Simulation summary

## orthorhombic CoMoTi4 [Cmmm, #65]
r²SCAN results
volumetric mass density: 6.13 g/cc
energy above the convex hull of competing phases: 60 meV per atom
atomisation energy per atom: 4.95 eV per atom
density of states at the Fermi level: 0.57 per eV per atom

## BaPb3O4 [P-62c]
r²SCAN results
mean atomic volume: 21 Å³ per atom

## natisite-type TiLi2SiO5, (001) surface plane
r2SCAN+rVV10 results
semilocal EA: 1.68 eV
semilocal ionisation potential IP = E_vac − EV: 5.53 eV

## orthorhombic Bi2Pd3As [Cmc2_1, #36], (310) surface plane
r²SCAN results
γ_surf: 0.7 J/m2